Computed values

Q: What does DFT (LDA) give for wurtzite-type AlN with gadolinium substituted on 16.7% of the cation sites ((0001) film, equibiaxial strain +2%, one SQS realization, cell contents Al₄₀Gd₈N₄₈) (remark: the same calculation in r2SCAN+rVV10 missed its lab check)?
A: The high-frequency dielectric constant perpendicular to the c axis is 5.24 and the ε_∞ parallel to c is 5.36.

Task: estimate the r2SCAN+rVV10 result for the reaction Ru(tmm)(CO)3 → Ru(tmm)(CO)2* + CO (Ru(tmm)(CO)3 = tricarbonyl(trimethylenemethane)ruthenium) at a full inhibitor layer of ethanol (bound by EtOH + OH* → C2H5O* + H2O; 4.1 per nm²) on amorphous TiO₂ surface bearing 4.1 OH groups per nm² (slab cell with a surface area of 1.46 nm²) (remark: one patch of a glass that a learned potential made).
Answer: transition-state Ru–O distance (reacting atoms) 2.66 Å and transition-state Ru–C distance (reacting atoms) 2.98 Å

Q: What does r2SCAN on r2SCAN+rVV10 geometries give for a C atom (bonded to 3 H and Al; one of 4 alike) of gaseous isopropoxodimethylaluminium dimer ([AlMe2(OiPr)]2) (isolated-molecule calculation)?
A: The Q_Bader of C (ground state) is -0.65 e and the final-state Bader charge of C, including the core-hole charge is -1.34 e.

Q: What does r2SCAN+rVV10 give for anatase TiO₂ co-doped with 1 Al and 1 Ta on Ti sites per 16 formula units (stress-free Pmm2 phase, lowest-energy configuration sampled) (remark: not checked against measurements)?
A: The relative contribution of O orbitals to the VB edge is 0.97 and the fraction of Ti character at the bottom of the conduction band is 0.97.